First-principles data

compound, symmetry, system, functional, result, expt.
HfS3, P2_1/m, "La_Hf defect, substitution level 1/8", DD-RSH-CAM, calculated largest energy gap near the Fermi level 1.551 eV; calculated HOMO-LUMO gap 0.565 eV; net spin magnetisation per cell 1 μB; highest spin magnetic moment among all atomic sites 0.095 μB, "undoped HfS3 (ZrSe3 type, P21/m): optical gap = 2.8 eV (optical absorption)"
Ti3VN4, Cmmm, "neutral V-on-Ti antisite (site 1 of 2), 32-atom cell", mBEEF, "near-Fermi-level density of states (DOS, window half-width ≈ 0.4 eV) 0.517 states/eV per atom", -